DFT results

Q: What does HISS give for a near-interface V_O–F defect in the o-HfO2(100)/a-SiO2 stack (in o-HfO2, 0.3 Å away from interface 1) (remark: one site in one model; includes a wider rearrangement of the stack; not checked against measurements)?
A: The binding energy with respect to atomic F (positive = exothermic binding), q = +1 → +1 is 7.20 eV.

Task: estimate the hybrid DFT (HSE06) result for a Si dangling bond (backed by two C and one N) with an added F near the nitrided SiO2/4H-SiC(11-20) interface (depth 0.7 Å in 4H-SiC, interface 1) (remark: one site in one model; the site was built around H, so may be tight; a lower structure may be missing; not checked against measurements).
Answer: binding energy with respect to atomic F (positive = exothermic binding), q = 0 → 0 6.57 eV, fluorine binding energy referenced to the isolated atom (εF = E_VBM of 4H-SiC, positive if favorable) 5.18 eV, F binding energy Eb (free-atom reference, positive if bound, EF at 4H-SiC midgap) 6.57 eV and binding energy relative to an isolated F atom with the Fermi level at the conduction band minimum of 4H-SiC (positive = bound) 6.20 eV

Task: estimate the DFT (r2SCAN) result for a •N≡Si2Ga dangling bond with an added F, near the interface of Si3N4 on polar-face Al0.25Ga0.75N (Al0.25Ga0.75N(0001) metal face/a-Si3N4 interface 1, 1.3 Å into the Si3N4) (remark: one site in one model; the carrier is trapped on other atoms nearby; the site was built around H, so may be tight; a lower structure may be missing; the passivant also bonds to other atoms; not checked against measurements).
Answer: binding energy with respect to atomic F (positive = exothermic binding), q = 0 → 0 1.69 eV

Q: What does hybrid DFT (HSE06) give for an O vacancy with added F near the interface of amorphous HfO2 on amorphous Al2O3 (0.1 Å into the amorphous Al2O3 from interface 1) (remark: one site in one model; the defect moves or rebonds away from this site; a lower structure may be missing; includes a wider rearrangement of the stack; not checked against measurements)?
A: The fluorine binding energy (positive when bound, relative to the free atom) for EF at the top of the valence band of amorphous HfO2 is 1.24 eV and the Eb(F) at EF = midgap of a-HfO2 (vs. free F atom, Eb > 0 means bound) is 4.02 eV.

Task: estimate the hybrid DFT (HSE06) result for an N dangling bond plus added F (two Si back-bonds) near the Si3N4/GaN polar-face interfaces (GaN(0001)/a-Si3N4, Ga face, interface 1, distance 5.4 Å into a-Si3N4) (remark: one site in one model; the site was built around H, so may be tight; a lower structure may be missing; the passivant doesn't stay bonded at the defect; the defect moves or rebonds away from this site; not checked against measurements).
Answer: binding energy with respect to atomic F (positive = exothermic binding), q = -1 → -1 3.05 eV, F binding energy Eb (free-atom reference, positive if bound, EF at GaN midgap) 2.86 eV and energy cost of removing the bound F as a free atom with EF at the conduction band edge of GaN 3.61 eV

Task: estimate the HISS result for a •N≡Al3 dangling bond with an added F, near the interface of Al2O3 on Al0.25Ga0.75N(0001) (interface 2 (Al2O3 on N-polar Al0.25Ga0.75N(000-1)), 1.3 Å into the Al0.25Ga0.75N) (remark: one site in one model; the site was built around H, so may be tight; a lower structure may be missing; the passivant doesn't stay bonded at the defect; the defect moves or rebonds away from this site; not checked against measurements).
Answer: binding energy with respect to atomic F (positive = exothermic binding), q = -1 → -1 2.54 eV, F binding energy Eb (free-atom reference, positive if bound, EF at Al0.25Ga0.75N midgap) 2.54 eV and energy cost of removing the bound F as a free atom with EF at the conduction band edge of Al0.25Ga0.75N 4.70 eV

Task: estimate the hybrid DFT (HSE06) result for Sn substituting for Ga, with F added, near the a-HfO2/a-InGaZnO4 interface (in the amorphous InGaZnO4, 2.9 Å away from interface 1) (remark: one site in one model; its depth differs with its charge; not checked against measurements).
Answer: fluorine binding energy (positive when bound, relative to the free atom) for EF at the top of the valence band of amorphous InGaZnO4 1.33 eV, Eb(F) at EF = midgap of a-InGaZnO4 (vs. free F atom, Eb > 0 means bound) 2.64 eV and energy required to remove the F atom to a free atom, with the Fermi level at the CBM of amorphous InGaZnO4 3.95 eV

Task: estimate the hybrid DFT (HSE06) result for a P-site vacancy with F added, near the interface of pseudomorphic In0.5Ga0.5As on InP(001) (z = 2.3 Å into InP, with z = 0 at interface 1) (remark: one site in one model; includes a wider rearrangement of the stack; not checked against measurements).
Answer: binding energy with respect to atomic F (positive = exothermic binding), q = 0 → 0 5.04 eV and energy cost of removing the bound F as a free atom with EF at the conduction band edge of In0.5Ga0.5As 4.89 eV